Compound  Symmetry  System  Functional  Remark  Result
single F atom with free-standing graphene containing a 21.8° tilt boundary of 5- and 7-membered rings  -  -  r²SCAN+rVV10  r2SCAN+rVV10 missed the one such barrier measured; bonds of the sheet break open  TS energy for crossing the sheet (free-atom reference) 3.08 eV; transition-state energy for passing through the sheet, relative to ½ F₂ 3.92 eV; penetration TS energy referenced to an adatom on the defect-free sheet 4.59 eV
AlN(101̄0) surface with each top-layer Al capped by one NH₂ and each top-layer N by one H  -  band of the less bonded N-H stretch of hydrogen-bonded NH2 bonded to Al (one mode per cell) at the reacting site after the step N-H* + HfCl4 → N-HfCl3* + HCl, 0.9 nm² cell  rev-vdW-DF2  the product may have lower forms  average length of the bonds undergoing the stretching vibration 1.020 Å
bare ruthenium (0001) substrate  -  band of the antisymmetric C-H stretch of CH3 bonded to N (2 modes per cell) at the reacting site before the step NMe2* → NMe* + CH3* (earlier: NMe2 is adsorbed alone), 1.0 nm² cell  r²SCAN+rVV10  not checked against measurements  per-cell infrared absorption intensity for light polarized normal to the surface 0.0 km/mol
alpha-quartz SiO2  P3221  C on O's site next to S on O's site, in its lowest form at each charge  r2SCAN meta-GGA  the supercell may bias an open shell's anisotropy; not checked against measurements  strain derivative of the defect formation energy, dE_f/dε, for biaxial tension in the (001) plane, q = +1, EF at the VBM 11 meV/%; lowest slope of formation energy vs. tensile strain among defect orientations, uniaxial stress along [100], charge +1, Fermi level at the valence band maximum -42 meV/%; upper limit over orientations of the formation energy vs. tensile strain slope, uniaxial stress along [100], charge +1, Fermi energy at the valence band edge 33 meV/%
S on N's site with added H near the interface of Si3N4 on the polar faces of GaN  -  3.9 Å into the GaN from interface 1, the Ga face, (0001), of GaN against Si3N4  HSE06 hybrid DFT  one site in one model; not checked against measurements  H binding energy at fixed charge state q = +1 (free-atom reference, positive = bound) -0.23 eV; binding energy relative to an isolated H atom (positive if bound) with the Fermi level at the valence band maximum of GaN 2.97 eV; energy gain on capture of a neutral H atom from vacuum (Fermi level at the centre of the GaN gap, positive if exothermic) 1.37 eV; energy gain on capture of a neutral H atom from vacuum (Fermi level at the GaN conduction-band minimum, positive if exothermic) 0.90 eV
TaSi2  P6222  Bi on Ta's site  PBEsol on r²SCAN geometries  not checked against measurements  Bi impurity formation energy, referenced to bulk Bi and bulk Ta 6.44 eV
amorphous oxide with a metal composition of In:Ga:Zn = 1:3:6  -  O atom (bonded to 1 In, 1 Ga and 2 Zn; 3.10 Å from the defect) at an O vacancy holding one H (charge +1; as H on metal; the missing O was bonded to 1 Ga and 3 Zn; nearest metals Ga at 1.7 Å, Zn at 2.0 Å, Zn at 2.1 Å, Zn at 2.6 Å and Zn at 3.4 Å)  r2SCAN meta-GGA  not checked against measurements; a learned potential made the glass; without the cell's charged background, about 0.2 eV higher per unit of positive charge; with the core hole its sign may differ  initial-state O 1s core-level binding energy shift relative to the O average in the defect-free film -0.12 eV; initial-state O 1s core-level binding energy shift relative to the same atom in the defect-free structure -0.10 eV
alpha-aluminum oxide  R3̄c  V_{Al}–Mg_{Al} complex, in its lowest form at each charge  DD-r²SCAN  the pair may not be bound; not checked against measurements  charge-state -2 relaxation volume, Fermi level pinned to the valence band edge 9.7 Å³; relaxation volume at charge -2, Fermi level at the bottom of the conduction band -6.4 Å³
cubic Zn₇MgSe₈  F4̄3m  Sn_{Se}, an ordered alloy, on the 16e site with 4 Zn neighbours at a mean 2.47 Å, with the pure elements as reservoirs  HSE06 hybrid DFT  not checked against measurements  E_form (EF at midgap) 4.34 eV; q minimizing the formation energy E_f(q) at EF = Eg/2 above the VBM 0.00 e; formation energy at the VBM for charge state +4 1.65 eV; formation energy at the VBM for charge state +1 3.10 eV; formation energy at the VBM for charge state 0 4.34 eV; formation energy at the VBM for charge state -1 6.03 eV
amorphous oxide with a metal composition of In:Ga:Zn = 1:4:1  -  Ga atom (bonded to 4 O; 3.64 Å from the defect) at an O vacancy holding one H (charge -1; as H on metal; the missing O was bonded to 1 In and 2 Ga; nearest metals In at 1.7 Å, Ga at 1.9 Å, Ga at 1.9 Å, Ga at 3.2 Å and Ga at 3.6 Å)  r2SCAN meta-GGA  not checked against measurements; a learned potential made the glass; metals trap two of the electrons, and in HSE06 such forms are almost never as stable as charge +1; without the cell's charged background, about 0.2 eV higher per unit of positive charge; with the core hole its sign may differ  initial-state Ga 1s core-level binding energy shift relative to the Ga average in the defect-free film 0.01 eV; initial-state Ga 1s core-level binding energy shift relative to the same atom in the defect-free structure -0.24 eV
cubic Mo (molybdenum)  Im3̄m  interstitial H paired with F sitting off-centre in the Mo vacancy, 108-site supercell, 2.37 Å apart, sharing no host neighbours, F beside 5 Mo, H beside 3 Mo  r2SCAN meta-GGA  not checked against measurements; may include binding to the vacancy beside F; the interaction reaches far, so further shells and periodic images may matter  E_bind (> 0 attractive, < 0 repulsive) 0.987 eV
amorphous InZnO_x (In/Zn = 1/1)  -  O atom (bonded to 3 In and 1 Zn; 2.88 Å from the defect) at interstitial H (charge +1; as a hydroxyl; nearest metals In at 2.6 Å, Zn at 2.6 Å, In at 2.6 Å, In at 2.7 Å and In at 3.2 Å)  r2SCAN meta-GGA  not checked against measurements; a learned potential made the glass; without the cell's charged background, about 0.2 eV higher per unit of positive charge; with the core hole its sign may differ  initial-state O 1s core-level binding energy shift relative to the O average in the defect-free film 0.14 eV; initial-state O 1s core-level binding energy shift relative to the same atom in the defect-free structure -0.15 eV
AlMe2(OiPr) adsorbed on GaN(0001), with NH2 on three in four of the top Ga atoms and NH3 on the rest  -  coverage 0.95 per nm², intact  rev-vdW-DF2//r²SCAN+rVV10  not checked against measurements; the slab has an unscreened polarization field; counts from the monomer, though the vapour can be largely dimers  Ead (negative values indicate attraction to the surface) -1.28 eV
Y_i in amorphous Cu₅₀Ta₅₀  -  relaxed from the largest voids, mean over sites  r2SCAN meta-GGA  this method missed its lab check; a learned potential made the glass; other atoms move most in some hops; single hops understate the barrier to diffusion  single-hop diffusion barrier, easiest hop 1.80 eV
fcc Ir Σ3(112)[11̄0] symmetrical tilt grain boundary with Ge solute  -  substituting for Ir 3.7 Å from the boundary plane, one solute atom per 0.72 nm²  r2SCAN meta-GGA  this method missed its lab check  energy change on moving the solute from a substitutional site in bulk Ir to the segregation site -0.15 eV
zinc-blende SiGe  -  Hᵢ–Ga_{Si} complex, an ordered alloy, net spin 1 μB at charge -1 and 0 μB at charge -2, in a metastable form at charge -1  DD-r²SCAN  one charge is never the lowest (negative U); the pair isn't bound at some charges; depends on the cell's size; from an extrapolated curve; such barriers missed their lab check, and real ones can be far lower  classical barrier to hole trapping by the defect in charge state -2, from configuration-coordinate curves 0.53 eV
bare Pt(111)  -  reaction F* + BF2* → BF3 (ligand's removal by a reducing agent's fragment; following BF3 → BF2* + F*; the grafted B is bonded to one Pt of the surface), 1.07 nm² cell  transition-state theory on RPBE//r²SCAN+rVV10  not checked against measurements; its electronic state is in doubt; the saddle may be that of another motion  log10[k(100 °C)/s⁻¹] 8.8; log10[k(200 °C)/s⁻¹] 9.6; log10[k(300 °C)/s⁻¹] 10.1; log10[k(400 °C)/s⁻¹] 10.4
SiH₃Cl* dissociation into SiH₃* and Cl* on the Si-terminated (112) surface of tetragonal WSi₂ with 12.9 preadsorbed O atoms per nm²  -  1.24 nm² cell  rev-vdW-DF2  not checked against measurements; the surface itself rearranges; it may split as it lands; may include a further rebuilding of the surface  reaction energy for separately adsorbed reactants and products -0.39 eV
β-Si3N4(0001) with 6.0 NH2 and 6.0 NH per nm²  -  band of the N-H stretch of weakly hydrogen-bonded NH bonded to two Si (3 modes per cell) at the reacting site before the step N-H* + HfCl4 → N-HfCl3* + HCl, 1.5 nm² cell  rev-vdW-DF2  not checked against measurements  per-cell infrared absorption intensity for light polarized normal to the surface 37 km/mol
amorphous Ga₂O₃  -  Ga atom (bonded to 5 O; 2.85 Å from the defect) at interstitial H (charge -1; as H on metal; nearest metals Ga at 1.6 Å, Ga at 2.8 Å, Ga at 2.9 Å, Ga at 3.0 Å and Ga at 3.2 Å)  LAK on r²SCAN geometries  such values missed their lab check; a learned potential made the glass; usually not the lowest form at this charge  ⁷¹Ga quadrupole coupling constant (C_Q) 15.0 MHz
bare Re(0001)  -  reaction NH3 → NH2* + H* (dissociative adsorption), 1.05 nm² cell  r²SCAN+rVV10  not checked against measurements  ΔE_ads before reaction (negative if bound) -1.23 eV; reaction energy ΔE, separated reactants → product -1.67 eV; reaction energy ΔE, separated reactants → product, at the most favorable site found -1.72 eV
reaction Co(cyclo[CCHCHCHCH])* → Co* + cyclo[CCHCHCHCH]* on Co/Si-terminated CoSi2(110)  -  -  rev-vdW-DF2  this method missed its lab check; the saddle has no imaginary mode on a rigid slab  activation barrier relative to the adsorbed reactant 0.58 eV
zinc-blende GaSb  F-43m  Cd on Ga's site, with the pure elements as reservoirs  rev-vdW-DF2 with HSE06 band edges  an unsure finite-size correction; not checked against measurements  E_form (EF at midgap) 0.56 eV; q minimizing the formation energy E_f(q) at EF = Eg/2 above the VBM -1 e
near-interface H interstitial in GeO₂/Ge(001)  -  0.3 Å into the amorphous GeO2 from interface 2, bonded to 1 O at charge +1, bonded to 1 Ge at charge -1  HSE06 hybrid DFT  one site in one model; one charge is only metastable; its rebonding leaves an atom further out short of a bond; this method missed its lab check; includes rebonding  ΔQ = (Σ mi ΔR_i²)^½ between charge states +1 and -1 19.0 amu^½ Å
hafnon (hafnium silicate)  -  B_{Si}, net spin 2 μB at charge +1 and 1 μB at charge 0  HISS  the same atoms are lower as another defect; such values missed their lab check  photoluminescence linewidth at 0 K for recombination of a conduction-band electron with the defect in charge state +1 0.58 eV
tetragonal Ta₄N₅  I4/m  Sc diffusing interstitially  RPBE on r²SCAN geometries  not checked against measurements; a lower path may be missing  Em along [001] 4.91 eV; upper-bound activation energy for migration in three dimensions 5.08 eV; solution energy at the highest saddle point, relative to bulk Sc 3.74 eV
B_ad on NiSi₂(111) (Si termination)  -  2.0 B atoms/nm², most stable site  BEEF-vdW on rescaled rev-vdW-DF2 geometries  the same calculation in rev-vdW-DF2 missed its lab check on pure metals  boron adsorption energy ΔE_ads referenced to BH₃(g) − 3/2 H₂(g) (negative values are exothermic) 0.98 eV
AlF₃ + SiH(CH₃)₃ → AlHF₂ + SiF(CH₃)₃ (gas-phase ligand exchange)  -  -  PW6B95-D3(BJ)//ωB97X-D3(BJ)  not checked against measurements  ΔH of reaction at 298 K 9.6 kJ mol⁻¹
bare Co(0001) slab  -  Cl atom (in Cl4W; bonded to W, and to Co of the surface; one of 3 alike) of the adsorbed product of the step WCl5 → WCl4* + Cl*, coverage 1.19 per nm²  RPBE ΔSCF on r²SCAN+rVV10 geometries  not checked against measurements; the program warned about the relaxation's electronic state; the product may have lower forms  Cl 2p3/2 binding energy shift relative to Cl bonded to H in gas-phase HCl (work function of the adsorbate-free surface added) -3.90 eV
the reaction Rh(EtCp)(cod)* → Rh(cyclo[CCH2CH2CHCHCH2CH2CH])(EtCp)* + H* on Rh(211) precovered with 1.1 (EtCp) per nm²  -  1.78 nm² cell, cod: 1,5-cyclooctadiene  RPBE//rev-vdW-DF2  DFT didn't follow the whole path; it binds differently on the clean surface  transition-state energy relative to that on the clean surface, both referenced to the gas phase 1.14 eV
ferroelectric orthorhombic hafnia  -  W_{Hf}, charge -2, spin 1, about C1 symmetry, nucleus: Hf with 7 O at 2.05 to 2.24 Å, 3.39 Å from the atom with the most spin  r²SCAN on HSE06 geometries  this charge is never the stable one; the electron may be partly the host's own  local spin population from Voronoi analysis 0.008 electrons
Ru(cyclo[CH2CHCHCHCHCH])(C6H6) adsorbed on Al/Ru-terminated RuAl(110)  -  -  r²SCAN+rVV10//rev-vdW-DF2  the same calculation in rev-vdW-DF2 missed its lab check; an adsorbate's ring lies on the surface, and has nearly left its metal; the slab's lower magnetic state isn't used  formation energy w.r.t. Ru(s) + CH₄(g) + H₂(g) 12.58 eV